Calculated properties

Compound; Symmetry; System; Theory; Remark; ΔE_f [eV]
rhombohedral RuNiGe4; #166; neutral nickel-site vacancy (V_{Ni}), 24-atom cell, μ_i = μ_i(pure element); PBEsol; -; 1.24
hexagonal Ge3Si3N8; #174; neutral antisite germanium on the silicon sublattice (Ge_{Si}), 28-atom cell, μ_i = μ_i(pure element); PBEsol; -; 2.45
monoclinic Ta4Nb2CN5; #6; neutral nitrogen-site vacancy (V_{N}) (site 3 of 5), 24-atom cell, μ_i = μ_i(pure element); revPBE; doubtful: it includes the strain energy of another functional's geometry; 3.09
4H-silicon carbide; -; neutral carbon-site vacancy (V_{C}) (site 2 of 2), 32-atom simulation cell, C-rich chemical potentials; PBE; -; 3.94